| formula | symmetry | case | theory | remark | result | observed |
|---|---|---|---|---|---|---|
| Zn₂SSe | I-42d | under biaxial strain of +1% in the (110) plane, other dimensions fixed | MACE-MPA-0 (machine-learned potential) | - | lowest q = 0 optical phonon frequency ν_opt (minus sign if imaginary) 75.59 cm-1 | - |
| cinnabar-type CdTe | - | - | DFT (PBEsol) | - | lowest q = 0 optical phonon frequency ν_opt (minus sign if imaginary) 15.28 cm-1; mean κ_lat (T = 300 K) 1.089 W/m·K; κph(300 K) perpendicular to the c axis 0.974 W/m·K; κL along the c axis at 300 K 1.320 W/m·K; lattice thermal conductivity (κxx + κyy + κzz)/3 at 300 K with one isotope per element 1.094 W/m·K | CdTe (F-43m): thermal conductivity = 0.06 W/(cm K) (298 K, approximate value); CdTe (cubic, F-43m): thermal conductivity = 6.3 W/(m K) (300 K); CdTe (zincblende, F-43m): thermal conductivity = 0.0628 W/(cm K), or 6.28 W/(m K) (approximate) |
| InGeSb₂ | R-3m | - | HSE06 hybrid DFT | - | lowest q = 0 optical phonon frequency ν_opt (minus sign if imaginary) 80.29 cm-1 | - |
| CaIn2P2 | R-3m | - | r2SCAN meta-GGA | - | lowest q = 0 optical phonon frequency ν_opt (minus sign if imaginary) 65.31 cm-1; mean κ_lat (T = 300 K) 7.257 W/m·K; κph(300 K) perpendicular to the c axis 7.348 W/m·K; κL along the c axis at 300 K 7.074 W/m·K; lattice thermal conductivity (κxx + κyy + κzz)/3 at 300 K with one isotope per element 7.283 W/m·K | - |
| Zn₂HgMgSe₄ | P3m1 | - | DFT (PBEsol) | - | lowest q = 0 optical phonon frequency ν_opt (minus sign if imaginary) 22.50 cm-1; mean κ_lat (T = 300 K) 2.518 W/m·K; κph(300 K) perpendicular to the c axis 3.202 W/m·K; lattice thermal conductivity (κxx + κyy + κzz)/3 at 300 K with one isotope per element 2.592 W/m·K | - |
| VRu | P4/mmm | - | r2SCAN meta-GGA | doubtful | lowest q = 0 optical phonon frequency ν_opt (minus sign if imaginary) 54.65 cm-1 | - |
| Al₅N₂P₃ | R3m | under uniaxial strain of -1.6% in the [11-20] direction | r2SCAN meta-GGA | - | lowest q = 0 optical phonon frequency ν_opt (minus sign if imaginary) 77.75 cm-1 | - |
| CoNiCuAl3 | Amm2 | - | MACE-MPA-0 (machine-learned potential) | - | lowest q = 0 optical phonon frequency ν_opt (minus sign if imaginary) 107.0 cm-1 | - |
| MoNbW₈ | P-1 | - | r2SCAN meta-GGA | - | lowest q = 0 optical phonon frequency ν_opt (minus sign if imaginary) 138.3 cm-1 | - |
| Ni₂ScGe₂ | I4/mmm | - | r2SCAN meta-GGA | - | lowest q = 0 optical phonon frequency ν_opt (minus sign if imaginary) 102.8 cm-1 | - |
| Al₂CuZr₂ | P4/mbm | - | DFT (PBEsol) | - | lowest q = 0 optical phonon frequency ν_opt (minus sign if imaginary) 49.24 cm-1 | - |
| Ru₄Sr₂Si₂AsP | Amm2 | under uniaxial strain of -3% in the [010] direction | HSE06 hybrid DFT | - | lowest q = 0 optical phonon frequency ν_opt (minus sign if imaginary) 114.9 cm-1 | - |
| Hf4PtZn | Cmmm | - | HSE06 hybrid DFT | - | lowest q = 0 optical phonon frequency ν_opt (minus sign if imaginary) 36.30 cm-1 | - |
| GaCoS | Pmn2₁ | in the unit cell of IrGaS | HSE06 hybrid DFT | - | lowest q = 0 optical phonon frequency ν_opt (minus sign if imaginary) 71.40 cm-1 | - |
| In₂Ag₂Se₃S | Pm | under uniaxial strain of -1% in the [010] direction | DFT (PBEsol) | - | lowest q = 0 optical phonon frequency ν_opt (minus sign if imaginary) 19.83 cm-1 | - |
| TaAs | I4₁md | under +1.5% shear between [001] and [110] | r2SCAN meta-GGA | - | lowest q = 0 optical phonon frequency ν_opt (minus sign if imaginary) 124.3 cm-1 | - |
| Zn₂Hg₂CdSe₅ | R3m | (0001)-plane biaxial strain: +1.2% | PET-OMAD-S (machine-learned potential) | - | lowest q = 0 optical phonon frequency ν_opt (minus sign if imaginary) 18.74 cm-1 | - |
| Ni₆VTa | Cmmm | under uniaxial strain of +2% in the [100] direction | r2SCAN meta-GGA | - | lowest q = 0 optical phonon frequency ν_opt (minus sign if imaginary) 111.1 cm-1 | - |
| Pt5Sn | P-62m | - | PET-OMat-S (machine-learned potential) | - | lowest q = 0 optical phonon frequency ν_opt (minus sign if imaginary) 29.78 cm-1 | - |
| BiZrY | I4/mmm | - | DFT (PBEsol) | - | lowest q = 0 optical phonon frequency ν_opt (minus sign if imaginary) 62.86 cm-1 | - |
| Al₂LaScSi₂ | P-3m1 | - | HSE06 hybrid DFT | - | lowest q = 0 optical phonon frequency ν_opt (minus sign if imaginary) 111.7 cm-1 | - |
| NbMn4Pb | F-43m | - | HSE06 hybrid DFT | - | lowest q = 0 optical phonon frequency ν_opt (minus sign if imaginary) -30.57 cm-1 | - |
| Ag₃Ni₂Ti₃ | P-62m | - | EAM (force field) | - | lowest q = 0 optical phonon frequency ν_opt (minus sign if imaginary) 58.49 cm-1 | - |
| AgCuPS4 | I-4 | - | PET-OMAD-S (machine-learned potential) | - | lowest q = 0 optical phonon frequency ν_opt (minus sign if imaginary) 55.24 cm-1 | - |
| CsHO | Cmc2₁ | (001)-plane biaxial strain: +3% | DFT (PBEsol) | - | lowest q = 0 optical phonon frequency ν_opt (minus sign if imaginary) 51.66 cm-1; direction-averaged optical dielectric constant 3.070; long-wavelength index of refraction (isotropic average) 1.752 | - |
| Cs2ScAlTe4 | C2 | - | r2SCAN+D3(BJ)-ATM | - | lowest q = 0 optical phonon frequency ν_opt (minus sign if imaginary) 26.03 cm-1; direction-averaged optical dielectric constant 4.484; long-wavelength index of refraction (isotropic average) 2.118 | - |
| Al₂GaB₂N₅ | Cm | under +1.8% shear between [001] and [010] | r2SCAN meta-GGA | - | lowest q = 0 optical phonon frequency ν_opt (minus sign if imaginary) 182.0 cm-1 | - |
| AuIn3As2Te2 | P-4m2 | +4.5% shear strain between [110] and [001] | DFT (PBEsol) | - | lowest q = 0 optical phonon frequency ν_opt (minus sign if imaginary) 19.18 cm-1 | - |
| rock-salt SrO | - | under +3.6% shear between [001] and [110] | DFT (PBEsol) | - | lowest q = 0 optical phonon frequency ν_opt (minus sign if imaginary) 203.7 cm-1 | - |
| InAu₂ | Cmcm | - | HSE12 | - | lowest q = 0 optical phonon frequency ν_opt (minus sign if imaginary) -34.12 cm-1 | - |
| CGe2Si5 | P3m1 | - | DFT (PBEsol) | - | lowest q = 0 optical phonon frequency ν_opt (minus sign if imaginary) 69.19 cm-1 | - |
| SnCdSSe | P-6m2 | - | DFT (PBEsol) | - | lowest q = 0 optical phonon frequency ν_opt (minus sign if imaginary) 34.08 cm-1 | - |